Task: estimate the HSE06 result for InBSb2 [P-4m2] (+1.6% uniaxial strain along [001], other dimensions held).
Answer: electronic density of states near the Fermi level (within about 0.2 eV) 0.040 states/eV per atom

Task: estimate the PBEsol result for orthorhombic V4NiPd [Cmmm, #65].
Answer: electronic density of states near the Fermi level (within about 0.2 eV) 1.021 states/eV per atom, Hill shear modulus 67.93 GPa, Young's modulus (Voigt–Reuss–Hill average) 184.3 GPa, νH 0.356, longitudinal acoustic velocity (polycrystalline average) 6.150 km s⁻¹ and shear sound speed (polycrystalline) 2.906 km s⁻¹

Q: What does HSEsol give for tetragonal Ti3RuZn4 [P4/mmm, #123]?
A: The electronic density of states near the Fermi level (within about 0.2 eV) is 0.598 states/eV per atom.

Q: What does HSEsol give for VGeBi [I4mm]?
A: The electronic density of states near the Fermi level (within about 0.2 eV) is 0.600 states/eV per atom and the ⟨vF⟩ is 4.699 10⁵ m/s.

Task: estimate the LDA result for trigonal SnGe5 [P3m1, #156] (pressurized to 6 GPa).
Answer: electronic density of states near the Fermi level (within about 0.2 eV) 0.044 states/eV per atom

Task: estimate the HISS result for tetragonal Pt3Ni2Au [P4/mmm, #123] (pressurized to 2.5 GPa).
Answer: electronic density of states near the Fermi level (within about 0.2 eV) 0.304 states/eV per atom, spin polarization near EF -22.26 % and maximum spin magnetic moment on a single atom 1.435 μ_B

Task: estimate the LDA+SOC result for cubic perovskite strontium ferrate(IV) [Pm-3m, #221] (under biaxial strain of -1.5% in the (110) plane).
Answer: electronic density of states near the Fermi level (within about 0.2 eV) 0.243 states/eV per atom, maximum spin magnetic moment on a single atom 2.694 μ_B and largest magnitude of the atomic orbital moment μL 0.021 μ_B
In the lab, unstrained SrFeO3 (perovskite, Pm-3m) shows an ordered moment of 2.7 μB (for Fe, 77 K, helical spin structure).

Q: What does vdW-DF-cx give for trigonal HfNbSi2C4 [P3m1, #156]?
A: The electronic density of states near the Fermi level (within about 0.2 eV) is 0.381 states/eV per atom.

Q: What does LDA give for rhombohedral YGaH6 [R-3m, #166] (under biaxial strain of -1% in the (0001) plane)?
A: The electronic density of states near the Fermi level (within about 0.2 eV) is 0.109 states/eV per atom.

Q: What does r2SCAN+D3(BJ)+SOC give for monoclinic ordered Ga1.5Al0.5NAs [Cm, #8] (constrained to the Ga3AlN2P2 lattice)?
A: The electronic density of states near the Fermi level (within about 0.2 eV) is 0.028 states/eV per atom.

Q: What does optB86b-vdW give for tetragonal CdY2Ag [P4/mmm, #123] (under biaxial strain of +2.4% in the (001) plane)?
A: The electronic density of states near the Fermi level (within about 0.2 eV) is 0.946 states/eV per atom, the ⟨vF⟩ is 3.048 10⁵ m/s and the average in-plane normal stress (+ tensile, − compressive) is 2.031 GPa.

Task: estimate the r2SCAN result for Sc2SiTe [R-3m] (+1% biaxial strain in the (10-10) plane).
Answer: electronic density of states near the Fermi level (within about 0.2 eV) 0.156 states/eV per atom, ⟨vF⟩ 5.535 10⁵ m/s, strain energy per atom 1.875 meV atom⁻¹ and average in-plane normal stress (+ tensile, − compressive) 1.313 GPa

Task: estimate the MS-PBEl result for Mo2NiRh [Cmmm].
Answer: electronic density of states near the Fermi level (within about 0.2 eV) 0.846 states/eV per atom and ⟨vF⟩ 3.652 10⁵ m/s

Q: What does HSEsol+SOC give for BaPtZn2Si [I4mm]?
A: The electronic density of states near the Fermi level (within about 0.2 eV) is 0.327 states/eV per atom.

Task: estimate the SCAN+rVV10 result for cubic Mg6Ga2N [Fm-3m, #225].
Answer: electronic density of states near the Fermi level (within about 0.2 eV) 0.414 states/eV per atom

Q: What does PBEsol give for SnTi2CGe2 [I-4m2] (on the lattice of SnSi2CGe2)?
A: The electronic density of states near the Fermi level (within about 0.2 eV) is 0.457 states/eV per atom.

Q: What does PBEsol give for In3NSb2 [P3m1]?
A: The electronic density of states near the Fermi level (within about 0.2 eV) is 0.276 states/eV per atom.

Q: What does HSE06 give for rhombohedral Ga4AlN4Sb [R3m, #160]?
A: The electronic density of states near the Fermi level (within about 0.2 eV) is 0.089 states/eV per atom.

Task: estimate the LAK result for tetragonal Zr2Ga [I4/mcm, #140].
Answer: electronic density of states near the Fermi level (within about 0.2 eV) 0.891 states/eV per atom

Q: What does LDA give for tetragonal MgSc2Cu [P4/mmm, #123] (remark: doubtful: the average over energy may be far from the value at the Fermi level itself, and can even change the other way)?
A: The electronic density of states near the Fermi level (within about 0.2 eV) is 0.935 states/eV per atom and the ⟨vF⟩ is 2.615 10⁵ m/s.

Q: What does PBEsol give for TiAgB [Cmcm] (+1.2% biaxial strain in the (100) plane)?
A: The electronic density of states near the Fermi level (within about 0.2 eV) is 0.422 states/eV per atom, the strain energy per atom is 2.804 meV atom⁻¹ and the average in-plane normal stress (+ tensile, − compressive) is 2.957 GPa.

Q: What does WC give for orthorhombic Sc3ZrN4 [Cmmm, #65] (constrained to the Sc3TiN4 lattice)?
A: The electronic density of states near the Fermi level (within about 0.2 eV) is 0.140 states/eV per atom.

Task: estimate the LDA result for orthorhombic Ti2CN [Pmma, #51].
Answer: electronic density of states near the Fermi level (within about 0.2 eV) 0.435 states/eV per atom

Q: What does PBEsol give for orthorhombic VW3CN3 [Amm2, #38] (constrained to the NbW3CN3 lattice)?
A: The electronic density of states near the Fermi level (within about 0.2 eV) is 0.445 states/eV per atom.